Calculated properties

Ag8Se (space group #139) | r²SCAN | Ag 4d projected DOS at the Fermi level (states/eV per Ag atom): 0.036 | Se 4p projected DOS at the Fermi level (states/eV per Se atom): 0.39
NpCu2Ge2 (space group I4/mmm) | r²SCAN | Np 6d projected DOS at the Fermi level (states/eV per Np atom): 0.32 | Np 5f projected DOS at the Fermi level (states/eV per Np atom): 0.31 | Cu 3d projected DOS at the Fermi level (states/eV per Cu atom): 0.070 | Ge 4s projected DOS at the Fermi level (states/eV per Ge atom): 0.016 | Ge 4p projected DOS at the Fermi level (states/eV per Ge atom): 0.20
La3BiPO (space group #11) | r2SCAN+rVV10 | La 5d projected DOS at the Fermi level (states/eV per La atom): 0.65 | La 4f projected DOS at the Fermi level (states/eV per La atom): 0.060 | Bi 6s projected DOS at the Fermi level (states/eV per Bi atom): 0.003 | Bi 6p projected DOS at the Fermi level (states/eV per Bi atom): 0.099 | P 3p projected DOS at the Fermi level (states/eV per P atom): 0.046 | O 2p projected DOS at the Fermi level (states/eV per O atom): 0.043
Ag8OF6 (space group #148) | r²SCAN | Ag 4d projected DOS at the Fermi level (states/eV per Ag atom): 0.078 | O 2p projected DOS at the Fermi level (states/eV per O atom): 0.26 | F 2p projected DOS at the Fermi level (states/eV per F atom): 0.024